Simulation summary

Task: estimate the DFT-LDA result for tetragonal Fe₃Rh₂ (#123).
Answer: net magnetic moment 2.12 μB/atom
When Fe0.6Rh0.4 (alloy) is measured, the saturation moment per atom is 2.26 μB (0 K).